Simulation summary

Crystal & Case & Theory & Remark & Result \\
\hline
uncovered (111) face of copper & C atom (in C2H5Zn; bonded to 3 H and C) of reacted ZnEt2 (split into C2H5Zn (on Cu) and C2H5 (on Cu)), 0.67 nm⁻² coverage & r²SCAN ΔSCF on r²SCAN+rVV10 geometries & its lab check passed, but had no case like this; other products may be lower & C 1s core-level binding energy (CLBE, Fermi-level reference, aligned to one measured peak) 284.31 eV \\
bare amorphous InGaZnO$_{4}$ substrate & C atom (in C2H5S; bonded to 2 H, C and S) of reacted EtSH (split into C2H5S (on Zn) and H (on O)), 0.86 nm⁻² coverage & PBEsol ΔSCF on r²SCAN+rVV10 geometries & its lab check passed, but had no case like this; one small patch, and a learned potential made the glass; other products may be lower & C 1s binding energy (referenced to the vacuum level of the adsorbate-free surface, calibrated to one measured line) 291.05 eV \\
amorphous SiO$_{2}$ with 4.1 OH groups/nm² & C atom (in C7H20NSi, which has no bond to the surface; bonded to 3 H and Si; one of 3 alike) of reacted SiMe3(NEt2) (turned into C7H20NSi (with H from the slab, with no bond to the surface)), 0.69 nm⁻² coverage & HSE06 ΔSCF on r²SCAN+rVV10 geometries & its lab check passed, but had no case like this; one small patch, and a learned potential made the glass; the surface is metastable, as it has a lower form; other products may be lower & C 1s binding energy (referenced to the vacuum level of the adsorbate-free surface, calibrated to one measured line) 290.08 eV \\
O-precovered Ru(0001) (0.25 ML, hcp sites, 2×2) & C atom (bonded to O and 3 C) of intact adsorbed tBuOH, 0.99 nm⁻² coverage & r²SCAN ΔSCF on r²SCAN+rVV10 geometries & its lab check passed, but had no case like this; the hole is probably overscreened in this small cell & C 1s core-level binding energy (CLBE, Fermi-level reference, aligned to one measured peak) 286.63 eV \\
bare α-Al2O3(0001) & C atom (in CH3; bonded to 3 H, and to Al of the surface) of reacted SiMe3(OH) (split into C2H7OSi (on Al and O) and CH3 (on Al)), coverage 0.73 per nm² & PBEsol ΔSCF on r²SCAN+rVV10 geometries & its lab check passed, but had no case like this; other products may be lower & C 1s binding energy (referenced to the vacuum level of the adsorbate-free surface, calibrated to one measured line) 288.27 eV \\
β-Si3N4(0001) with 6.0 NH2 and 6.0 NH per nm² & C atom (in C9H21O3Ti; bonded to H, O and 2 C; one of 3 alike) of the adsorbed product of the step N-H* + Ti(OiPr)4 → N-Ti(OiPr)3* + iPrOH, coverage 0.67 per nm² & r²SCAN ΔSCF on r²SCAN+rVV10 geometries & its lab check passed, but had no case like this; the product may have lower forms & C 1s binding energy (referenced to the vacuum level of the adsorbate-free surface, calibrated to one measured line) 290.79 eV \\
hydroxylated m-HfO$_{2}$($\bar{1}$11) with terminal and bridging OH coverages of 2.3 and 2.3 nm⁻² & C atom (in C6H16HfN2; bonded to 3 H and C; C-C 1.52 Å) of the adsorbed product of the step O-H* + O-Hf(NEtMe)3* → (O)2Hf(NEtMe)2* + HNEtMe (earlier: Hf(NEtMe)4 binds at O-H and loses NEtMe as HNEtMe), 0.76 nm⁻² coverage & HSE06 ΔSCF on r²SCAN+rVV10 geometries & its lab check passed, but had no case like this; the product may have lower forms & C 1s binding energy (referenced to the vacuum level of the adsorbate-free surface, calibrated to one measured line) 290.00 eV \\
AlN(10-10), with one NH2 on each top Al and one H on each top N & C atom (in C4H10AlO; bonded to H, O and 2 C) of the adsorbed product of the step N-H* + AlMe2(OiPr) → N-AlMe(OiPr)* + CH4, coverage 1.08 per nm² & PBEsol ΔSCF on r²SCAN+rVV10 geometries & its lab check passed, but had no case like this; the product may have lower forms & C 1s binding energy (referenced to the vacuum level of the adsorbate-free surface, calibrated to one measured line) 290.84 eV \\
clean NiSi(010) (Pnma setting, b the shortest axis) & C atom (in C4H10Al; bonded to 2 H, C and Al) of reacted AlEt3 (split into C4H10Al (on Ni) and C2H5 (on Si)), 0.89 nm⁻² coverage & RPBE ΔSCF on r²SCAN+rVV10 geometries & its lab check passed, but had no case like this; the thin slab distorts; the surface is metastable, as it has a lower form; other products may be lower & C 1s core-level binding energy (CLBE, Fermi-level reference, aligned to one measured peak) 283.74 eV \\
uncovered (110) face of molybdenum & C atom (bonded to H and 2 C, and to 2 Mo of the surface; one of 2 alike) of intact adsorbed (2,4-dimethylpentadienyl)(ethylcyclopentadienyl)ruthenium, 0.89 nm⁻² coverage & RPBE ΔSCF on r²SCAN+rVV10 geometries & its lab check passed, but had no case like this; partly dissociated, with a bond stretched by over 18% & C 1s core-level binding energy (CLBE, Fermi-level reference, aligned to one measured peak) 284.27 eV \\
hydroxylated anatase TiO$_{2}$ (001) facet with 4.7 singly coordinated OH groups per nm² & C atom (bonded to 3 H and C; 2.2 Å above the adsorbate-free surface's top heavy atom) of intact adsorbed iPrOH, 0.78 nm⁻² coverage & HSE06 ΔSCF on r²SCAN+rVV10 geometries & the real surface's full reconstruction is left out & C 1s binding energy (referenced to the vacuum level of the adsorbate-free surface, calibrated to one measured line) 290.34 eV \\
uncovered (111) face of platinum & C atom (in C8H10O2Ru; bonded to 2 H, C and Ru; one of 2 alike) of the adsorbed product of the step Ru(dmbd)(CO)3 → Ru(dmbd)(CO)2* + CO* (dmbd = 2,3-dimethylbutadiene), 0.94 nm⁻² coverage & r²SCAN ΔSCF on r²SCAN+rVV10 geometries & its lab check passed, but had no case like this; the program warned about the relaxation's electronic state; the product may have lower forms & C 1s core-level binding energy (CLBE, Fermi-level reference, aligned to one measured peak) 283.31 eV \\